t-ZrO₂:Y (P42/nmc) with 6.25% Y on the cation sublattice and 1.56% charge-compensating V_O on the O sublattice, in-plane lattice fixed to the polar phase's (111) plane at -1% biaxial strain, most stable orientation of this phase, one Zr₃₀Y₂O₆₃ special quasirandom structure by r²SCAN+rVV10 → mean Born charge of yttrium 4.00 e, mean Born charge of zirconium 5.43 e, mean Born charge of oxygen -2.71 e
elementary step CH₃NCH₂* + * → CH₂NCH₂* + H* on Ir(111) by optB88-vdW//rev-vdW-DF2 (remark: not checked against measurements) → Δ_rE for separately adsorbed species 0.23 eV
bare Cu(111), reaction RuO4 → RuO3* + O* at a full inhibitor layer of methanethiol (bound by MeSH → CH3S* + ½ H2; 6.1 per nm²), less one molecule per cell,, 1.48 nm² cell by r²SCAN+rVV10 (remark: not checked against measurements; the inhibitors move aside, over an unknown barrier) → ΔE, separated reactants → adsorbed products -2.45 eV
the gas-phase reaction RuF3 + NH3 → RuF2(NH2) + HF by ωB97M(2)//PBE0-D3(BJ) (remark: not checked against measurements; a ground state's spin is unsure) → ΔH(298 K) of reaction -27.5 kJ/mol